Task: estimate the LDA result for cubic Ti<sub>4</sub>Ni<sub>3</sub>PtGe<sub>4</sub> (#215) (remark: doubtful: it includes the strain energy of another functional's geometry).
Answer: formation energy referenced to the F-43m phases of TiPtGe and TiNiGe 19.52 meV per atom